DFT results

With PBEsol, we obtain for ZnPbSn2Te4 (space group No. 10) an elastic Debye temperature of 184.7 K.